First-principles data

the reaction SbH2(g) → SbH(g) + H(g) was studied in ωB97M-V//ωB97X-D3(BJ) (remark: not checked against measurements), where its bond dissociation energy at 0 K equals 2.63 eV. A vacancy of O in HfO2 (space group Pca21) (on the O site with 4 Hf neighbours at a mean 2.18 Å, net spin 0 μB at charge 0 and 1 μB at charge -1) was studied in HSE06 (remark: such values missed their lab check), where its free-to-bound emission linewidth at 0 K (hole capture in charge state -1) equals 0.47 eV. A surface Ga atom (bonded to 4 O, and to N of the adsorbate; 2.3 Å below the adsorbate-free surface's top heavy atom) beside intact adsorbed HNMe2 on amorphous InGaZnO4 with 6.9 OH groups/nm² (surface coverage 0.86 nm⁻²) was studied in r²SCAN+rVV10 (remark: one small patch, and a learned potential made the glass; the surface is metastable, as it has a lower form), where its min. Ga-O bond distance equals 1.86 Å, its max. Ga-O bond distance equals 1.99 Å and its length of the Ga-N bond to the adsorbed species equals 2.18 Å. a parallel bilayer of InSe in AbbA BccB stacking (sites lettered from the bottom, anions in capitals, in an applied vertical field D/ε0, positive upward, atoms held fixed) was studied in LDA (remark: not checked against measurements), where its αzz/ε_0 (out-of-plane electronic polarizability per area, from the slope of potential step vs. field) equals 14.53 Å. Within rev-vdW-DF2//r²SCAN+rVV10, OH adsorbed on 4H-SiC(0001), with one OH on each top Si atom (coverage 1.02 per nm², intact) (remark: not checked against measurements; a self-trapped state could be lower; the gap nearly closes, so it's sensitive to the cell and method; an idealized termination; at best metastable, as a reacted form is lower in r2SCAN+rVV10) is found to have an electronic adsorption energy ΔE_ads, exothermic negative of -0.89 eV. Within HSE06 at r²SCAN's lattice, the H_i–H_i complex in diamond cubic Si (space group Fd-3m) (charge 0, nearly D2d symmetry) is found to have a H–H bond length at the defect (64-site supercell, single k-point) of 0.768 Å. the reaction SiF* + H* → HF* + Si* on Si-terminated NbSi2(10-12) was studied in optB88-vdW//rev-vdW-DF2 (remark: not checked against measurements), where its ΔE of reaction with adsorbates at infinite separation equals 1.72 eV. Within HSE06 ΔSCF on r²SCAN+rVV10 geometries, an O atom (in a molecule with no bond to the surface; bonded to C and Hf) of intact adsorbed Hf(MeCp)2Me(OMe) on CH3-terminated amorphous SiO2 (4.1 Si-CH3 nm⁻²) (surface coverage 0.69 nm⁻²) (remark: its lab check passed, but had no case like this; one small patch, and a learned potential made the glass) is found to have an O 1s binding energy (referenced to the vacuum level of the adsorbate-free surface, calibrated to one measured line) of 535.57 eV and a XPS chemical shift of O 1s from the substrate component of -1.70 eV. Within r2SCAN, the fcc Ir(111) / melt-quenched Ti2ON (≈ 10 Å) / fcc Ir(111) trilayer (selected as lowest-energy of 3 small samples, stacking from the bottom, close-packed rows parallel, aligned leads) (remark: this method missed its lab check; a learned potential made the glass) is found to have a rigid W_sep at the weakest rigid cut of 3.79 J m-2, a W_sep (relaxed) at the weakest rigid cut of 1.99 J m-2, a W_sep (rigid), lower Ir to Ti2ON of 5.42 J m-2 and a rigid-cut work of separation, Ti2ON/upper Ir of 5.41 J m-2. Within r²SCAN+rVV10//rev-vdW-DF2, the (130) surface of ZrSi2 (space group Cmcm) (outer planes as cut: Si/Si/ZrSi/Si at depths of 0.0/1.5/1.7/2.7 Å, axes: 3.7 × 14.8 × 3.7 Å) (remark: not checked against measurements; the surface reconstructs far from this termination) is found to have an E_surf (at mid-range chemical potentials) of 1.82 J m-2. La on W's site in WO3 (space group P21/c) was studied in HSE06 (remark: this charge state isn't settled), where its nearest-neighbor La-O distance (charge state -3) equals 2.21 Å and its La off-site displacement, q = -3 equals 0.16 Å. Within r2SCAN, planar-constrained hexagonal h-Al0.75Sc0.25N with 2.08% of the cations replaced by B (unstressed, disorder represented by a single Al35Sc12BN48 quasirandom cell) (remark: not checked against measurements) is found to have an energy relative to the wurtzite-type (B4) structure of 127.2 meV per formula unit. A C atom (in C2H5; bonded to 3 H and C) of reacted ZnEt2 (split into C2H5Zn (on O) and C2H5 (on Al)) on bare alpha-Al2O3 (0001) (surface coverage 0.73 nm⁻²) was studied in HSE06 ΔSCF on r²SCAN+rVV10 geometries (remark: its lab check passed, but had no case like this; other products may be lower), where its C 1s binding energy (referenced to the vacuum level of the adsorbate-free surface, calibrated to one measured line) equals 288.95 eV. Within r²SCAN + T-matrix and Boltzmann transport, N_P in zinc-blende BP (neutral defects at 1e20 cm⁻³) (remark: this method missed its lab check) is found to have a κL at 200 K of 642 W/m·K, a κL at 400 K of 257 W/m·K and a κL at 600 K of 164 W/m·K. Within r²SCAN+rVV10, RuCp2 adsorbed on chlorinated rutile TiO2(110), with 2.6 terminal Cl and 2.6 bridging Cl per nm² (molecular adsorption, coverage 0.87 nm⁻²) (remark: not checked against measurements; the gap nearly closes, so it's sensitive to the cell and method; depends on the slab's thickness) is found to have an electronic adsorption energy ΔE_ads, exothermic negative of -0.94 eV. an isolated pair of neutral As and Rh atoms (lowest electronic state found, relative to the separate atoms) was studied in scalar-relativistic Hartree-Fock (remark: not checked against measurements), where its pair interaction energy at an interatomic distance of 0.3 Å equals 9249.8 eV, its pair interaction energy at an interatomic distance of 0.35 Å equals 6168.5 eV, its pair interaction energy at an interatomic distance of 0.4 Å equals 4310.7 eV, its pair interaction energy at an interatomic distance of 0.45 Å equals 3124.0 eV, its pair interaction energy at an interatomic distance of 0.5 Å equals 2226.1 eV and its pair interaction energy at an interatomic distance of 0.6 Å equals 1184.7 eV. Within r2SCAN, N-doped amorphous In-Ga-O (one N_O, In:Ga = 1:5) (charge +1, as N bonded to an O, with O bonded to Ga at 1.86 Å, Ga at 1.97 Å, and N bonded to Ga at 2.00 Å, Ga at 2.01 Å, Ga at 2.12 Å) (remark: a learned potential made the glass) is found to have a length of the O–N bond of 1.516 Å, a highest local vibrational mode frequency of the defect (harmonic, frozen host) of 812 cm-1, an atoms-in-molecules (AIM) charge on that oxygen atom of -0.94 e and an atoms-in-molecules (AIM) charge on that nitrogen atom of -0.91 e. the gas-phase ion-pair formation e⁻ + Hf(OMe)4(NHMe2) → Hf(OMe)3(NHMe2)⁺ + OCH3⁻ + e⁻ was studied in r²SCAN-D4//ωB97X-D3(BJ) (remark: not checked against measurements), where its thermochemical threshold Eth(0 K) equals 7.51 eV. Within PBE0-D3(BJ), the gas-phase reaction TiH4 → TiH3 + H (remark: not checked against measurements) is found to have a bond dissociation enthalpy at 298 K of 218.7 kJ/mol and an entropy change of the reaction at 298 K and 1 bar of 124 J/(mol K). Al substituting for Zr at the I2 intrinsic stacking fault on (0001) in Zr (space group P63/mmc) was studied in PBEsol on r²SCAN geometries (remark: not checked against measurements), where its segregation energy at the site closest to the fault plane (negative = bound) equals -0.170 eV. the product complex of the gas-phase protolysis Ir(MeCp)(chd) + N2H4 → Ir(NH2NH)(chd) + MeCpH (singlet; MeCpH: 1-methylcyclopentadiene, chd: 1,3-cyclohexadiene) was studied in r²SCAN-D4//ωB97X-D3(BJ) (remark: not checked against measurements), where its enthalpy change from the free reactants at 298 K equals 54.5 kJ/mol. the gas-phase ligand-exchange TS for In(CH3)3 + SiH2Cl2 → InH(CH3)2 + SiHCl2CH3 (on the singlet surface) was studied in ωB97X-D3(BJ), where its imaginary-mode wavenumber (magnitude) equals 48 cm-1, its In–Si bond length (additional bond between the reactants) equals 2.88 Å, its Mayer bond order for the additional inter-reactant In-Si bond equals 0.24 and its Hirshfeld partial charge summed over the first reactant's atoms equals 0.30 e. interstitial O in amorphous In-Ga-Zn oxide (In:Ga:Zn = 1:1:2) (at a site where it rests at charge 0 as a peroxide ion, with O bonded to Zn at 1.96 Å, In at 2.16 Å, and O bonded to Zn at 2.00 Å, Zn at 2.25 Å) was studied in HSE06 (remark: a learned potential made the glass; not checked against measurements, and a related check on crystals missed; a single hole may be bound too weakly; one site in one model), where its (0/−) charge transition level below the CBM equals 0.35 eV, its (−/2−) charge transition level below the CBM equals 1.32 eV, its (0/−) charge transition level above the VBM equals 2.21 eV and its (−/2−) charge transition level above the VBM equals 1.25 eV. The reaction AlMe3 → C3H8Al* + H* (by C-H scission, with the H going to the surface's N; AlMe3 = trimethylaluminium) on bare TiN(100) slab (10 Pa gas pressure, 1.16 nm² cell) was studied in transition-state theory on r²SCAN+rVV10 (remark: this method missed its lab check on sticking probabilities; with estimated vibrations), where its log10(A / s⁻¹) for the reaction from the adsorbed state at 250 °C equals 12.8 and its log10 k_fwd (k_fwd in s⁻¹, adsorbed reactant) at 250 °C equals -0.3. Within detailed balance with unit sticking on optB88-vdW//rev-vdW-DF2, Al(CH3)ClI on the Al-terminated (001) surface of θ-phase CuAl2 (remark: the same calculation in rev-vdW-DF2 missed its lab check on binding energies) is found to have a log₁₀ of the desorption rate coefficient in s⁻¹ at 200 °C of -2.0, a log₁₀ of the desorption rate coefficient in s⁻¹ at 300 °C of 1.4 and a log₁₀ of the desorption rate coefficient in s⁻¹ at 400 °C of 3.7. Within r²SCAN + a Boltzmann size-effect model, θ-CuGa2 ((110)-oriented single crystal, current in the (110) plane at 90° to [1-10], completely diffuse boundary scattering at the surfaces) (remark: not checked against measurements; its bulk resistivity comes from a calculation that missed its lab check) is found to have a resistivity at 295 K for a film thickness of 5 nm of 19.9 μΩ·cm, a resistivity at 295 K for a film thickness of 10 nm of 15.1 μΩ·cm and a resistivity at 295 K for a film thickness of 20 nm of 12.3 μΩ·cm. Within ωB97M-V//r²SCAN+rVV10, the reaction N-H* + SiH(NMe2)3 → N-SiH(NMe2)2* + HNMe2 (first ligand exchange) on AlN(10-10), with one NH2 on each top Al and one H on each top N (0.93 nm² cell) (remark: not checked against measurements) is found to have a ΔE_ads before reaction (negative if bound) of -0.78 eV and a reaction energy for the lowest-energy site found, between separated reactants and separated products of -0.54 eV. the elementary step SiI2CH3* + * → SiICH3* + I* on tetragonal MoSi2(112) with Si termination was studied in rev-vdW-DF2 (remark: this method missed its lab check), where its reaction barrier measured from the adsorbed reactant equals 0.39 eV. gaseous HfEt2 was studied in PBE0-D3(BJ), where its molecular dipole moment equals 0.39 D, its HOMO energy, E_HOMO equals -4.70 eV, its theoretical E_LUMO − E_HOMO equals 3.36 eV, its ZPE correction to the electronic energy equals 327.6 kJ/mol, its standard molar entropy at 298 K equals 407 J/(mol K) and its harmonic ν̃ of the most intense IR band equals 3033 cm-1. Within r²SCAN-D4//ωB97X-D3(BJ), the gas-phase dissociative ionization e⁻ + Zn(NHMe)2 → Zn(NHMe)⁺ + NHMe + 2 e⁻ (remark: not checked against measurements; a ground state's spin is unsure) is found to have a thermochemical threshold Eth(0 K) of 10.69 eV. the reaction of Zn(C2H5)2 with SiH4 to form Zn(C2H5)(SiH3) and C2H6 in the gas phase was studied in PW6B95-D3(BJ)//ωB97X-D3(BJ) (remark: not checked against measurements), where its ΔH‡ (298 K, singlet path, vs. separated reactants) equals 162.8 kJ/mol. Within HSE06, Mn_In in c-In2O3 (charge +1, spin 3/2, on the In site with 6 O at a mean 2.18 Å, about S6 symmetry, nucleus: O with 1 Mn at 1.96 Å and 3 In at 2.21 to 2.28 Å, 1.96 Å from the atom with the most spin, mean of 6 alike) is found to have a p contribution to the site's PAW-sphere spin magnetisation of -0.040 electrons.